DFT results

## BaSbI (Cmcm)
r2SCAN+rVV10 results
asymmetry parameter of the electric field gradient at Sb: 0.03

## V2FePt8 (C2/m)
r2SCAN meta-GGA results
asymmetry parameter of the electric field gradient at V: 0.23

## FeIr$_{2}$Pt (P2/m)
r2SCAN meta-GGA results
asymmetry parameter of the electric field gradient at Fe: 0.13
electric field gradient V$_{zz}$ at Pt: 5.89 ×10²¹ V/m²
asymmetry parameter of the electric field gradient at Pt: 0.88

## WNiPt$_{2}$ (Pmmm)
r2SCAN meta-GGA results
asymmetry parameter of the electric field gradient at W: 0.51

## CrMnIr$_{6}$ (P$\bar{6}$m2)
r2SCAN meta-GGA results
asymmetry parameter of the electric field gradient at Mn: 0.42

## ordered Cs$_{1.5}$Rb$_{0.5}$AuSb (Pm)
r2SCAN+rVV10 results
asymmetry parameter of the electric field gradient at Rb: 0.11
electric field gradient V$_{zz}$ at Au: -51.5 ×10²¹ V/m²
asymmetry parameter of the electric field gradient at Au: 0.15

## FeAuSn2 (P-3m1)
r2SCAN meta-GGA results
asymmetry parameter of the electric field gradient at Fe: 0.07
electric field gradient V$_{zz}$ at Au: -21.7 ×10²¹ V/m²
asymmetry parameter of the electric field gradient at Au: 0.10
magnitude of C$_{Q}$(Au): 287 MHz
highest Au NQR frequency: 144 MHz

## BaAu$_{10}$In$_{2}$ (Fmmm)
r2SCAN meta-GGA results
asymmetry parameter of the electric field gradient at Ba: 0.77

## Hg3Nb2(SO4)F10 (Fdd2)
r2SCAN+rVV10 results
asymmetry parameter of the electric field gradient at S: 0.13

## La$_{3}$Mg$_{3}$IrIn$_{2}$ (P$\bar{6}$2m)
r2SCAN meta-GGA results
asymmetry parameter of the electric field gradient at Mg: 0.07

## HfZr$_{2}$Ir$_{3}$ (Immm)
r2SCAN meta-GGA results
asymmetry parameter of the electric field gradient at Hf: 0.28

## RhIrO4 (Cmmm)
r2SCAN meta-GGA results
asymmetry parameter of the electric field gradient at Rh: 0.22
electric field gradient V$_{zz}$ at Ir: -20.3 ×10²¹ V/m²
asymmetry parameter of the electric field gradient at Ir: 0.75
magnitude of C$_{Q}$(Ir): 402 MHz
highest Ir NQR frequency: 219 MHz